First-principles data

## cubic AuSnBi (space group F-43m), (110) facet, 4.8 Å film
HSE06 results
calculated band gap Eg: 0.00 eV

## Ti₃In₂, thin film exposing the (10-11) face, about 8 Å thick ({411} on the underlying cubic axes), with Al for the outermost In
MGGAC results
calculated band gap Eg: 0.00 eV

## Nb4Mo3Cr (space group P4/mmm)
HSE12 results
calculated band gap Eg: 0.00 eV

## YAu₂In, thin film exposing the (110) face, about 7 Å thick, with Hg for the outermost Au
HISS results
calculated band gap Eg: 0.00 eV

## monoclinic CsKZn₂SbP (space group C2/m)
HSE06 results
calculated band gap Eg: 1.07 eV

## trigonal Pt₃Pd₂Zn₄ (space group P-3m1), (11-20) facet, 8.5 Å film
HISS results
calculated band gap Eg: 0.00 eV

## cubic Ti₄Rh₄AsP₃ (space group P-43m)
DD-RSH-CAM results
calculated band gap Eg: 1.56 eV

## monoclinic YScAlN₃ (space group Cm)
HSE06 results
calculated band gap Eg: 1.72 eV